Computed values

(100)-(2×1) Si0.5Ge0.5 with one F on each dimer atom, etch step (*Si)2GeF2 + F2(g) → (*Si)GeF3 + *SiF (F2 breaking the Ge-Si back bond; once the site has reacted with 1 F2), initial bond lengths at one Ge site: Ge–F 1.72 and 1.77 Å, Ge–Si 2.39 and 2.40 Å, cell area 1.22 nm²
functional: r2SCAN+rVV10
remark: one random arrangement of the alloy
length of the newly formed Ge-F bond in the product: 1.76 Å
length of the newly formed Si-F bond in the product: 1.65 Å

H-Ge(100) surface (2×1, 1 H on each dimer atom), etch step (*Ge)2(*GeH)GeH + HF(g) + H2O(g) → (*Ge)2GeHF + *GeH2 + H2O(g) (HF breaking the Ge-Ge dimer bond, with H2O as the proton's relay), lateral cell size: 1.28 nm²
functional: r2SCAN+rVV10
length of the newly formed Ge–F bond in the product: 1.77 Å
length of the newly formed Ge–H bond in the product: 1.53 Å